Computed values

Q: What does r²SCAN give for InGeF7 in P21?
A: The most intense Raman peak is 121 1/cm, the percentage share of the strongest Raman line in the spectrum's area is 17, the Raman scattering efficiency of the most intense mode is 15 ×10⁻⁹ per cm per sr, the Raman efficiency (total) is 86 ×10⁻⁹ per cm per sr and the average electronic dielectric constant is 2.31.

Task: estimate the r²SCAN result for SnGe in F-43m.
Answer: most intense Raman peak 236 1/cm

Q: What does r²SCAN give for CuNa$_2$KO$_2$ in I4mm?
A: The most intense Raman peak is 614 1/cm, the percentage share of the strongest Raman line in the spectrum's area is 50, the Raman scattering efficiency of the most intense mode is 43 ×10⁻⁹ per cm per sr, the Raman efficiency (total) is 86 ×10⁻⁹ per cm per sr and the average electronic dielectric constant is 3.15.

Q: What does r²SCAN give for Ba$_7$PtB$_6$O$_{18}$ in R$\bar{3}$?
A: The most intense Raman peak is 1208 1/cm, the percentage share of the strongest Raman line in the spectrum's area is 15, the Raman scattering efficiency of the most intense mode is 220 ×10⁻⁹ per cm per sr, the Raman efficiency (total) is 1400 ×10⁻⁹ per cm per sr and the average electronic dielectric constant is 3.42.

Task: estimate the r²SCAN result for sulvanite-type copper niobium sulfide.
Answer: most intense Raman peak 411 1/cm, percentage share of the strongest Raman line in the spectrum's area 50, Raman scattering efficiency of the most intense mode 1900 ×10⁻⁹ per cm per sr, Raman efficiency (total) 3800 ×10⁻⁹ per cm per sr and average electronic dielectric constant 6.12

Task: estimate the r²SCAN result for Bi$_2$LuO$_4$Br in P4/mmm.
Answer: most intense Raman peak 58 1/cm, percentage share of the strongest Raman line in the spectrum's area 31, Raman scattering efficiency of the most intense mode 320 ×10⁻⁹ per cm per sr, Raman efficiency (total) 1000 ×10⁻⁹ per cm per sr and average electronic dielectric constant 5.38

Q: What does r²SCAN give for barium tetrafluoroborate in C2/m?
A: The most intense Raman peak is 785 1/cm, the percentage share of the strongest Raman line in the spectrum's area is 35, the Raman scattering efficiency of the most intense mode is 13 ×10⁻⁹ per cm per sr, the Raman efficiency (total) is 37 ×10⁻⁹ per cm per sr and the average electronic dielectric constant is 2.01.

Task: estimate the r²SCAN result for ordered Mg$_{0.125}$Zn$_{0.875}$O in Cm.
Answer: most intense Raman peak 97 1/cm, percentage share of the strongest Raman line in the spectrum's area 17, Raman scattering efficiency of the most intense mode 10 ×10⁻⁹ per cm per sr, Raman efficiency (total) 60 ×10⁻⁹ per cm per sr and average electronic dielectric constant 4.06